DFT results

Crystal, Space group, Case, Theory, Result
ordered W₀.₇₅Mo₀.₂₅Se₂, #25, -, PBE+D3(BJ), a 3.277 angstrom; b-axis length 12.76 angstrom; c lattice constant 5.677 angstrom; D_calc 8.951 g/cc; mean nearest-neighbour distance 2.531 angstrom; shortest Se–X distance (X in the first shell) 2.527 angstrom
ordered Ga₀.₅Al₀.₅Sb, #8, +0.8% biaxial strain parallel to (001), DFT (LDA), a 16.12 angstrom; b-axis length 4.335 angstrom; c lattice constant 10.20 angstrom; D_calc 4.947 g/cc; mean nearest-neighbour distance 2.636 angstrom; shortest Sb–X distance (X in the first shell) 2.624 angstrom
ordered Mg₀.₂Zn₀.₈O, #156, -1% biaxial strain parallel to (0001), DFT (PBEsol), a 3.216 angstrom; c lattice constant 26.23 angstrom; D_calc 5.173 g/cc; mean nearest-neighbour distance 1.966 angstrom; shortest Mg–X distance (X in the first shell) 1.953 angstrom; distance from magnesium to the furthest atom in its first coordination sphere 1.978 angstrom
CoPdGe₂, #4, -3% biaxial strain parallel to (001), DFT (PBEsol), a 4.617 angstrom; b-axis length 4.584 angstrom; c lattice constant 5.226 angstrom; D_calc 9.328 g/cc; mean nearest-neighbour distance 2.386 angstrom; shortest Pd–X distance (X in the first shell) 2.459 angstrom